Simulation summary

Formula, Space group, Case, measured, Functional, Remark, Result
CdIn₂HfO₆, "P6̄m2, no. 187", -, -, WC, doubtful: it includes the strain energy of another functional's geometry, ΔEf -1.8 eV per atom
HfSiO₄ (hafnium silicate), "F4̄3m, no. 216", +2% (001) biaxial strain, -, HSE06@PBE, -, calculated Eg^dir 6.290 eV
Ga3AlN4, Cm, -1.2% uniaxial strain along [001], -, DFT-PBEsol, -, cell length a 11.64 Å; b-axis length 3.177 Å; lattice parameter c 5.411 Å; mass per unit volume 5.479 g/cm3; avg. NN distance rNN 1.914 Å; smallest first-neighbour distance of nitrogen 1.890 Å
TiTa₂C₃, "P3̄m1, no. 164", -, -, DFT (r2SCAN), -, V/N 11 Å^3/atom
In₂O₃ (indium oxide), "Pnma, no. 62", -, In2O3 (Ia-3): formation enthalpy -221.3 kcal/mol (298 K), DFT-PBE, -, ΔEf -1.3 eV per atom
Fe₂HfO₄, "Fd3̄m, no. 227", -, -, PET-OMat-S (machine-learned potential), -, GH 35.43 GPa; Hill Young's modulus EH 97.95 GPa; elastic modulus C11 174.3 GPa; elastic modulus C12 120.6 GPa; elastic modulus C44 42.68 GPa
Nb₂Se₅, "Pmm2, no. 25", -, -, DFT-PBEsol, -, electronic DOS in a window of about ±0.4 eV centered on the Fermi energy 0.482 states/eV per atom
Sn₃N₄ (tin nitride), "P31c, no. 159", -, -, PET-OMat-S (machine-learned potential), without LO-TO splitting, highest-frequency Γ mode without LO–TO splitting 743 cm^-1
FeAg₃, "Pm3̄m, no. 221", -, -, DFT (LDA), not the ground state, electronic DOS in a window of about ±0.2 eV centered on the Fermi energy 1.881 states/eV per atom; Fermi-surface average of vF 1.766 10⁵ m/s; spin polarisation near the Fermi level -81.70 %; largest local spin magnetic moment μ_spin 3.020 μ_B
YGe2SbTe5, P3m1, +0.75% biaxial strain in the (0001) plane, -, HSE06@PBE, -, calculated electronic band gap 0.7 eV
Ge7Si3, R3m, +1.5% biaxial strain in the (0001) plane, -, GFN1-xTB (tight binding), -, total energy per atom referenced to zero strain 4.783 meV per atom; direction-averaged in-plane stress σip (positive for tension) 2.091 GPa
FePdCo₂, "P4/mmm, no. 123", -, -, DFT-PBEsol, -, net spin moment 1.6 μB/atom